Calculations on Na on Al's site in alpha-Al2O3 (R-3c) (charge +1, spin 3/2, about C3 symmetry, nucleus: O with 3 Al at 1.86 to 1.96 Å and 1 Na at 2.12 Å, with the most spin, mean of 3 alike) with HSE06 (remark: the ground state is unsure) yield a ¹⁷O principal hyperfine coupling constant (smallest in magnitude) of 16.8 MHz, a ¹⁷O A-tensor eigenvalue of intermediate magnitude of 16.9 MHz, a largest-magnitude principal value of the ¹⁷O hyperfine tensor of -83.8 MHz and an A_iso^core(¹⁷O) of 28.1 MHz.